* Zn2GeSiN4 (I-4, tetragonal): DFT-r2SCAN formation energy -0.63 eV per atom
* CsDySb2Se5 (Pnma, orthorhombic): r2SCAN+rVV10 formation energy -1.08 eV per atom
* Mg(XeF2)2(AsF6)2 (Pbam, orthorhombic): r2SCAN+rVV10 formation energy -2.09 eV per atom
* LaMg5Sb9Se9S11 (Cm, monoclinic): DFT-r2SCAN formation energy -0.82 eV per atom
* TiCr2SiB4 (Pmmm): DFT-r2SCAN formation energy -0.57 eV per atom
* ScZr2Ti3CuTe2 (Amm2, orthorhombic): r2SCAN+rVV10 formation energy -0.58 eV per atom
* Nd14Bi6O15 (Amm2): r2SCAN+rVV10 formation energy -2.96 eV per atom
* CuZnSe2 (R3m): DFT-r2SCAN formation energy -0.50 eV per atom